First-principles data

formula, system, theory, remark, result
α-quartz SiO2, "S_O–V_Si, defect charge of +2", r2SCAN, -, "Si Bader charge (one atom, 3.4 Å from the defect center) 3.23 e; Si Bader charge (one atom, 3.5 Å from the defect center) 3.23 e; Si Bader charge (one atom, 3.9 Å from the defect center) 3.22 e; Si Bader charge (one atom, 4.3 Å from the defect center) 3.23 e; O Bader charge (one atom, 4.6 Å from the defect center) -1.65 e; Si Bader charge (one atom, 4.7 Å from the defect center) 3.23 e"
"Si(100)-(2×1), with one F on each dimer atom", "surface Si atom (bonded to 3 Si, and to C of the adsorbate; 1.5 Å below the adsorbate-free surface's top heavy atom) beside reacted GaEt3 (split into C4H10FGa (with F from the slab, with no bond to the surface) and C2H5 (on Si)), coverage 0.85 per nm²", r2SCAN on r2SCAN+rVV10 geometries, other products may be lower, ground-state q_Bader(Si) 0.84 e; q_Bader(Si) with the core hole (hole charge included) -0.71 e